First-principles data

CH3OH* → CH2OH* + H* on Mo(110) precovered with 10.7 O/nm², surface cell area 1.12 nm² | r2SCAN+rVV10//rev-vdW-DF2 (remark: the same calculation in rev-vdW-DF2 missed its lab check on clean surfaces' barriers; the layer has a lower arrangement that the search missed; any barrier to entering the layer is left out) | transition-state energy relative to the gas-phase reactant 0.01 eV
the reaction CH3OH* → CH3O* + H* on Ru(10-15) precovered with 8.9 O per nm², 1.35 nm² cell | r2SCAN+rVV10//rev-vdW-DF2 (remark: the same calculation in rev-vdW-DF2 missed its lab check on clean surfaces' barriers; the layer rearranges into a higher form than its reference, and a lower one may exist; the search may have missed a lower arrangement of the layer; any barrier to entering the layer is left out) | transition-state energy relative to the gas-phase reactant 0.33 eV
reaction Ir(EtCp)(chd)* → Ir(cyclo[C(CHCH3)CHCHCHCH])(chd)* + H* on Ir(211) precovered with 5.5 H per nm², 1.82 nm² cell, chd: 1,3-cyclohexadiene | optB88-vdW//rev-vdW-DF2 (remark: the same calculation in rev-vdW-DF2 missed its lab check on clean surfaces' barriers) | transition-state energy relative to the gas-phase reactant -2.57 eV